DFT results

Task: estimate the r²SCAN result for Nb2RuB2 (niobium ruthenium boride) [P4/mnc, tetragonal].
Answer: lowest plasmon 23.49 eV and width of hyperbolic range 0.00 eV

Q: What does r²SCAN give for TiCu2P (titanium copper phosphide) [I4_1/amd, tetragonal]?
A: The lowest plasmon is 18.88 eV and the width of hyperbolic range is 0.00 eV.